Ti3GaC2 (P63/mmc, hexagonal)
functional: r2SCAN meta-GGA
cell volume per atom: 12.5 Å^3/atom

PtPb2 (1 1 0) surface (Fm-3m, cubic)
functional: r2SCAN meta-GGA
surface energy: 0.51 J m⁻²